Within HSE06 ΔSCF on r2SCAN geometries, the titanium–nitrogen complex (Ti_Hf–N_O) in hafnon (HfSiO₄) (charge +1, atom: Ti with 7 O at 1.93 to 2.47 Å and 1 N at 2.16 Å, part of the defect) (remark: such values missed their lab check, which had only other elements) is found to have a Ti 2p XPS chemical shift vs. Ti on the Hf site (q = 0) of -0.31 eV.
Si on N's site next to Ti on Si's site in β-Si3N4 (space group P63/m) (charge +1, on the N site with 3 Si at 1.73 Å, atom: Ti with 4 N at 1.86 to 2.50 Å and 1 Si at 2.43 Å, part of the defect) was studied in PBEsol ΔSCF on r2SCAN geometries (remark: such values missed their lab check, which had only other elements; less sure, as charge may have moved towards the hole), where its Ti 2p XPS chemical shift vs. Ti on the Si site (q = 0) equals -0.23 eV.
Within PBEsol ΔSCF on r2SCAN geometries, the zinc–titanium complex (Zn_Al–Ti_Al) in wurtzite AlN (space group P6₃mc) (charge 0, atom: Ti with 4 N at 1.87 to 1.94 Å, part of the defect) (remark: such values missed their lab check, which had only other elements) is found to have a Ti 2p XPS chemical shift vs. Ti on the Al site (q = +1) of -0.67 eV.
Within r2SCAN ΔSCF, Si on C's site next to Ti on Si's site in 4H-SiC (space group P63mc) (4H polytype, charge 0, on the C site with 4 Si at 1.89 Å and the Si site with 4 C at 1.88 to 1.89 Å, atom: Ti with 4 C at 1.99 to 2.33 Å and 4 Si at 2.35 to 2.64 Å, part of the defect) (remark: such values missed their lab check, which had only other elements) is found to have a Ti 2p XPS chemical shift vs. Ti on the Si site (q = 0) of -0.89 eV, an initial-state component of the Ti 2p XPS chemical shift, referenced to titanium substituting for silicon in the 0 charge state of -0.77 eV and a final-state screening term in ΔEB(Ti 2p) relative to Ti_Si(q = 0) of -0.12 eV.